With r2SCAN meta-GGA, we obtain for an O interstitial complexed with a Ge substitutional on Zr in m-ZrO2 (charge +2, at a 3-fold site of O, C1 symmetry, local vibrational mode: the 2nd highest of 2, mainly a stretch of O-O) (remark: may lie within the host's longitudinal optical band) a kinetic-energy weight of the mode on the defect O more distant from its closest O of 0.50 and a fractional contribution to the kinetic energy of the mode from one oxygen atom located 1.49 Å from the defect oxygen of 0.48.
With HSE06 hybrid DFT, we obtain for a F substitutional on O complexed with a F substitutional on O in θ-Al2O3 (space group C2/m) (charge +1, spin 1/2, on the O site with 3 Al at a mean 1.83 Å and the O site with 3 Al at a mean 1.79 Å, about C1 symmetry, nucleus: O with 4 Al at 1.79 to 2.00 Å, 3.27 Å from the atom with the most spin) (remark: this charge is never the stable one) a smallest-magnitude principal value of the ¹⁷O hyperfine tensor of -42.1 MHz, a ¹⁷O A-tensor eigenvalue of intermediate magnitude of -42.3 MHz, a ¹⁷O HFC principal value Aii (greatest in magnitude) of -58.1 MHz and a core correction A1c to the ¹⁷O Fermi-contact hyperfine coupling of 3.35 MHz.
With r2SCAN-D4//ωB97X-D3(BJ), we obtain for the gas-phase dissociative ionization e⁻ + Fe(C2Me2)(CO)4 → Fe(CO)4⁺ + MeC≡CMe + 2 e⁻ (C2Me2: 2-butyne) (remark: not checked against measurements; the double hybrid and the other functionals disagree; a ground state's spin is unsure) a thermodynamic energy threshold E_thr at 0 K of 9.02 eV.
With r2SCAN+rVV10 on rev-vdW-DF2 geometries, we obtain for an ordered monolayer of the amine C18H39N (R-NH2 → RNH2*, R = octadecyl) on bare tetragonal SrTiO3(001), TiO2-ended (4.95 molecules per nm², 3 per cell) (remark: this kind of calculation missed its lab check; such changes were mostly too negative) a ΔΦ (vacuum level shift, no band bending) of -2.67 eV.
Calculations on a Rh substitutional on Ti in rutile TiO2 (space group P42/mnm) (charge +1, spin 1, about Cs symmetry, nucleus: Ti with 6 O at 1.82 to 2.16 Å, 3.66 Å from the atom with the most spin, mean of 2 alike) with DD-PBE0 on HSE06 geometries (remark: hardly checked against measurements for such a metal) yield a ⁴⁷Ti isotropic hyperfine coupling constant of 0.40 MHz and an A_dip(⁴⁷Ti) (A∥ = A_iso + 2A_dip) of -0.35 MHz.
Calculations on Pt_1 on Au(100) with transition-state theory on RPBE with r2SCAN+rVV10's prefactor (remark: the same calculation in r2SCAN+rVV10 missed its lab check on barriers; the prefactor is assumed, and may be tenfold off; only a scale, as the barrier is under 3 kT) yield a kex per path, adatom ↔ surface atom (T = 250 °C) of 1.2e+11 s⁻¹ and a kex per path, adatom ↔ surface atom (T = 400 °C) of 2.4e+11 s⁻¹.
Calculations on B on Mg's site next to F on O's site in MgO (space group Fm-3m) (charge -1, spin 1/2, about Cs symmetry, nucleus: O with 5 Mg at 1.98 to 2.06 Å, 3.24 Å from the atom with the most spin) with HSE06 hybrid DFT yield an isotropic part of the ¹⁷O hyperfine tensor of -8.78 MHz, an axial component of the ¹⁷O hyperfine tensor, (A∥ − A_iso)/2 of -1.34 MHz, an electric quadrupole interaction constant eQV_zz/h of O-17 of 1.53 MHz, an asymmetry parameter of the electric-field-gradient (EFG) tensor of 0.12, a site spin magnetisation (Voronoi-cell integration) of 0.014 electrons and a site-projected net spin of s character (PAW sphere) of 0.001 electrons.
Calculations on F_O in amorphous In-Ga oxide (In:Ga = 1:1) (q = +1, fluoride, d(F–Ga) = 1.87 Å, d(F–In) = 2.19 Å) with r2SCAN meta-GGA (remark: a learned potential made the glass) yield a highest harmonic vibrational frequency of the defect atoms (host fixed) of 482 cm^-1 and an AIM charge q(F) of that atom of -0.79 e.